A neutral sulfur vacancy in Hf1 S1 Se3 Ti1 in P3m1, #156 (supercell size: 24 atoms, reference: pure elements) was studied in r2SCAN+rVV10 (remark: doubtful: it includes the strain energy of another functional's geometry), where its energy of formation equals 4.41 eV.
Within r²SCAN, a neutral boron interstitial in rhombohedral elemental antimony in R-3m, #166 (supercell size: 32 atoms, reference: pure elements) (remark: doubtful: it includes the strain energy of another functional's geometry) is found to have an energy of formation of 3.01 eV.
Within PBE, a neutral hafnium vacancy in Hf1 O8 Si1 Zr2 in Cmmm, #65 (supercell size: 48 atoms, reference: pure elements) is found to have an energy of formation of 14.24 eV.
A neutral germanium vacancy (site 3 of 4) in Ge5 Si3 in Pmm2, #25 (Ge-rich limit, 32-atom supercell under +0.75% (100) biaxial strain ({110} of the parent cubic lattice)) was studied in SCAN (remark: doubtful: it includes the strain energy of another functional's geometry), where its energy of formation equals 3.72 eV.
Within MACE-MPA-0 (machine-learned potential), a neutral selenium vacancy (site 2 of 3) in Hf4 S2 Se3 Te3 in P3m1, #156 (supercell size: 36 atoms, reference: pure elements) (remark: doubtful: it includes the strain energy of another functional's geometry) is found to have an energy of formation of 3.20 eV.
A neutral tantalum vacancy (site 4 of 4) in N3 Ta2 V1 in P3, #143 (supercell size: 36 atoms, reference: pure elements) was studied in r²SCAN, where its energy of formation equals 4.59 eV.
A neutral lithium antisite on the magnesium site (site 7 of 7) in Li1 Mg14 Sn1 in Amm2, #38 (supercell size: 32 atoms, reference: pure elements) was studied in r²SCAN, where its energy of formation equals -0.19 eV.
A neutral oxygen interstitial in zirconium(III) chloride (ZrCl3) in P63/mcm, #193 (zirconium-rich, 24 atoms/cell) was studied in MACE-MPA-0 (machine-learned potential) (remark: doubtful: it includes the strain energy of another functional's geometry), where its energy of formation equals -2.72 eV.
A neutral N vacancy (site 2 of 2) in β-Ge3N4 in P63/m (28-atom cell, N-rich) was studied in LDA (remark: doubtful: it includes the strain energy of another functional's geometry), where its energy of formation equals 3.10 eV.
A neutral silicon antisite on the carbon site (site 3 of 5) in 15R-carborundum in R3m, #160 (silicon-rich, 40 atoms/cell) was studied in PBE (remark: doubtful: it includes the strain energy of another functional's geometry), where its energy of formation equals 4.66 eV.
A neutral Mg-on-In antisite in MgIn2 in C2/m (27-atom cell, In-rich) was studied in LDA (remark: doubtful: it includes the strain energy of another functional's geometry), where its energy of formation equals 0.15 eV.
A neutral cadmium vacancy in Cd1 Mg1 S2 in P3m1, #156 (supercell size: 36 atoms, reference: pure elements) was studied in PBE+D3(BJ) (remark: doubtful: it includes the strain energy of another functional's geometry), where its energy of formation equals 4.43 eV.
Within r²SCAN, a neutral Br vacancy in rutile-type CaBr2 in P42/mnm (24-atom cell, Br-rich) is found to have an energy of formation of 4.57 eV.
Within r²SCAN, a neutral single vacancy (site 2 of 2) in 4H-germanium (supercell size: 32 atoms, reference: pure elements) (remark: doubtful: it includes the strain energy of another functional's geometry) is found to have an energy of formation of 2.78 eV.
Within MACE-MPA-0+D3(BJ) (machine-learned potential), a neutral oxygen interstitial in Mg1 O2 Zn1 in R-3m, #166 (28-atom supercell under -1.6% (0001) biaxial strain ({111} of the parent cubic lattice), pure-element chemical potentials) is found to have an energy of formation of 2.21 eV.
A neutral Y-on-Pb antisite in YAuPb in F-43m (24-atom cell, from the pure elements) was studied in LAK, where its energy of formation equals 1.06 eV.
Within PBEsol, a neutral carbon vacancy (site 3 of 6) in C6 Nb1 Ta2 Ti2 V1 in Amm2, #38 (supercell size: 24 atoms, reference: pure elements) (remark: doubtful: it relaxed to a cell whose proportions differ from the given one's by over 8%) is found to have an energy of formation of 0.49 eV.
A neutral oxygen vacancy (site 1 of 2) in Hf1 O8 Si2 Zr1 in I-4m2, #119 (supercell size: 36 atoms, reference: pure elements) was studied in PBE, where its energy of formation equals 5.59 eV.
A neutral carbon interstitial in fcc iridium in Fm-3m, #225 (supercell size: 27 atoms, reference: pure elements) was studied in PET-OMat-S (machine-learned potential), where its energy of formation equals 2.26 eV.
Within optB88-vdW, a neutral tungsten interstitial in Se8 Ta1 W3 in Pmm2, #25 (supercell size: 24 atoms, reference: pure elements) (remark: doubtful: it includes the strain energy of another functional's geometry) is found to have an energy of formation of 3.47 eV.
Within SCAN, a neutral zirconium vacancy (next to 3 C and 3 N) in C1 N1 Zr2 in P-3m1, #164 (supercell size: 36 atoms, reference: pure elements) (remark: doubtful: it includes the strain energy of another functional's geometry) is found to have an energy of formation of 6.02 eV.
Within optB88-vdW, a neutral copper interstitial in stannite CZGeS (supercell size: 32 atoms, reference: pure elements) (remark: doubtful: it includes the strain energy of another functional's geometry) is found to have an energy of formation of 2.09 eV.
A neutral oxygen vacancy (site 1 of 4) in Cd1 O4 Zn3 in P3m1, #156 (supercell size: 32 atoms, reference: pure elements) was studied in MACE-MPA-0+D3(BJ) (machine-learned potential), where its energy of formation equals 4.45 eV.
Within rev-vdW-DF2, a neutral Ge vacancy in Sc2Ge2Te5 in P-3m1 (36-atom cell, from the pure elements) (remark: doubtful) is found to have an energy of formation of 0.32 eV.